Computed values

NbVI6 [P-31m, trigonal]
functional: r2SCAN+D3(BJ)-ATM
largest atomic spin magnetic moment: 2.578 μB

HfSeTe(001) slab [F-43m, cubic], film 10.9 angstroms in thickness
functional: HSE06
electron affinity: 4.97 eV

MgScRhIn3 [Pmma, orthorhombic], La replacing Sc, 1-in-4 replacement
functional: PBEsol
substitutional energy: -0.52 eV

GaAl5GeBN8 [Fmm2, orthorhombic], pair in the far arrangement
functional: PET-OMAD-S+D3(BJ) (machine-learned potential)
E(pair) − E(isolated defects): 1.665 eV

TiTaNb2C3(11-20) slab [R3m, rhombohedral], film 4.7 angstroms in thickness
functional: HSE06
electron work function: 3.69 eV

Pt2Ga2Al(11-20) slab [P-3m1, trigonal], film 12.7 angstroms in thickness
functional: MS-PBEl
electron work function: 4.73 eV

In2Ga3AsSb4(11-20) slab [R3m, rhombohedral], film 4.4 angstroms in thickness
functional: HSEsol
theoretical bandgap: 1.64 eV

Sn2HgBi2(001) slab [P-1, triclinic], film 23.0 angstroms in thickness
functional: r²SCAN
electron work function: 4.09 eV